First-principles data

InGaZnO$_{4}$ in the amorphous phase, Zn atom (bonded to 4 O; 3.96 Å from the defect) at an O vacancy holding one H (charge +1; as H on metal; the missing O was bonded to 1 In, 1 Ga and 1 Zn; nearest metals Ga at 2.0 Å, Zn at 2.0 Å, In at 2.5 Å, Zn at 3.2 Å and In at 3.4 Å)
functional: HSE06 on r2SCAN geometries
remark: such values missed their lab check; a learned potential made the glass; the sign means little, as η is near 1
QCC C_Q for Zn-67: -21.4 MHz